Crystal, Symmetry, Case, Method, Substitutional energy [eV]
AuMg₇, Fm-3m, "point defect Cd_{Mg} (next to 12 Mg), on 1 of 56 sublattice sites", DFT (PBEsol), -0.55